{"compound": "tetragonal TiAl(001) grown on cubic TiN(100), coincidence cell 2", "method": "r2SCAN+rVV10", "W_sep [J m-2]": 3.00, "d_min (film–substrate) [angstrom]": 2.06, "V_CPD [eV]": 1.87}
{"compound": "R-3m RbErO2(10-11) on P4mm BaTiO3(110)", "method": "r2SCAN+rVV10", "W_sep [J m-2]": 1.13, "d_min (film–substrate) [angstrom]": 1.87, "interface dipole potential [eV]": -3.54}
{"compound": "Fm-3m ZrN(100) on F-43m GaN(100)", "method": "r2SCAN+rVV10", "remark": "this method failed a lab check: work of separation", "W_sep [J m-2]": 4.00}
{"compound": "hexagonal Ti2AlC(0001) grown on tetragonal BaAu2O4(110)", "method": "r2SCAN+rVV10", "remark": "this method failed a lab check: work of separation", "W_sep [J m-2]": 7.46}
{"compound": "cubic InP(110) grown on orthorhombic Ba3P4(110)", "method": "r2SCAN+rVV10", "W_sep [J m-2]": 0.701, "d_min (film–substrate) [angstrom]": 2.56, "interface dipole potential [eV]": 1.45}
{"compound": "body-centered tetragonal In(110) grown on cubic TiIr3(100)", "method": "r2SCAN+rVV10", "W_sep [J m-2]": 3.39, "d_min (film–substrate) [angstrom]": 2.70, "V_CPD [eV]": -1.09}
{"compound": "CsCl-type TmTl(110) grown on wolframite InNbO4(110)", "method": "r2SCAN+rVV10", "remark": "this method failed a lab check: work of separation", "W_sep [J m-2]": 2.66}
{"compound": "trigonal PtSe2(0001) grown on bcc Ta(100), coincidence cell 2", "method": "r2SCAN+rVV10", "W_sep [J m-2]": 2.93, "d_min (film–substrate) [angstrom]": 2.56, "V_CPD [eV]": 1.04}
{"compound": "trigonal La2O2S(0001) grown on rhombohedral RbHoSe2(0001), coincidence cell 2", "method": "r2SCAN+rVV10", "W_sep [J m-2]": 0.251, "d_min (film–substrate) [angstrom]": 3.17, "interface dipole potential [eV]": 0.921}
{"compound": "orthorhombic BaMgF4(010) grown on tetragonal CuGaSe2(110)", "method": "r2SCAN+rVV10", "W_sep [J m-2]": 0.517, "d_min (film–substrate) [angstrom]": 2.03, "interface dipole potential [eV]": -0.328}
{"compound": "tetragonal Ga2AsP(100) [zincblende (110)] grown on tetragonal SnF4(001)", "method": "r2SCAN+rVV10", "W_sep [J m-2]": 0.202, "d_min (film–substrate) [angstrom]": 2.35, "interface dipole potential [eV]": -1.65}
{"compound": "orthorhombic RbO(011) grown on rhombohedral SrZrN2(10-14), coincidence cell 2", "method": "r2SCAN+rVV10", "W_sep [J m-2]": 0.337, "d_min (film–substrate) [angstrom]": 2.57, "interface dipole potential [eV]": -1.90}
{"compound": "monoclinic As2Se3(010) grown on cubic InP(110)", "method": "r2SCAN+rVV10", "W_sep [J m-2]": 0.427, "d_min (film–substrate) [angstrom]": 2.93, "interface dipole potential [eV]": -0.336}
{"compound": "Fm-3m Cs2GeF6(110) on P3121 Te(10-10)", "method": "r2SCAN+rVV10", "W_sep [J m-2]": 0.198, "d_min (film–substrate) [angstrom]": 3.16, "interface dipole potential [eV]": -0.143}
{"compound": "body-centered tetragonal In(001) grown on tetragonal AgIn5Se8(001)", "method": "r2SCAN+rVV10", "remark": "this method failed a lab check: work of separation", "W_sep [J m-2]": 0.552}
{"compound": "rhombohedral Ba2NF(0001) grown on rhombohedral Al2O3(0001)", "method": "r2SCAN+rVV10", "W_sep [J m-2]": 1.53, "d_min (film–substrate) [angstrom]": 1.72, "interface dipole potential [eV]": -0.567}
{"compound": "cubic CdTe(110) grown on monoclinic LuNbO4(110)", "method": "r2SCAN+rVV10", "W_sep [J m-2]": 0.429, "d_min (film–substrate) [angstrom]": 2.32, "interface dipole potential [eV]": 0.886}
{"compound": "tetragonal Ba2OTe(001) grown on cubic AlP(110)", "method": "r2SCAN+rVV10", "W_sep [J m-2]": 0.373, "d_min (film–substrate) [angstrom]": 2.70, "interface dipole potential [eV]": -1.08}
{"compound": "P-421c Pd4S(001) on P21 HfZrO4(001) [ferroelectric hafnia (100)]", "method": "r2SCAN+rVV10", "remark": "this method failed a lab check: work of separation", "W_sep [J m-2]": 1.39}
{"compound": "fcc Pt(110) grown on cubic Na2S(110), coincidence cell 3", "method": "r2SCAN+rVV10", "remark": "this method failed a lab check: work of separation", "W_sep [J m-2]": 1.55}
{"compound": "monoclinic NdCuS2(110) grown on tetragonal Ga2AsP(100) [zincblende (110)]", "method": "r2SCAN+rVV10", "W_sep [J m-2]": 0.746, "d_min (film–substrate) [angstrom]": 2.34, "interface dipole potential [eV]": -0.382}
{"compound": "TaN(10-10) (P-6m2) grown on cubic ZnFe2O4(100)", "method": "r2SCAN+rVV10", "remark": "this method failed a lab check: work of separation", "W_sep [J m-2]": 2.11}
{"compound": "Pm-3m PrMg(100) on Pmn21 Cu3PSe4(010)", "method": "r2SCAN+rVV10", "remark": "this method failed a lab check: work of separation", "W_sep [J m-2]": 3.64}
{"compound": "P4/mmm NbIr(110) on F-43m CdSe(100)", "method": "r2SCAN+rVV10", "remark": "this method failed a lab check: work of separation", "W_sep [J m-2]": 2.50}